Calculated properties

At the r²SCAN+rVV10 level, the band of the twist of CH2 bonded to C and N (mixed with the rock of CH3 bonded to C; the lower in wavenumber of 2 such; one mode per cell) at the reacting site after the step O-H* + Hf(NEtMe)4 → O-Hf(NEtMe)3* + HNEtMe on hydroxylated (101) face of α-cristobalite SiO₂ with 4.9 OH nm⁻² present as single silanols (lateral cell size 1.6 nm²) (remark: not checked against measurements; the product may have lower forms) shows an integrated IR absorption intensity per cell, polarised along the surface normal of 0.7 km/mol.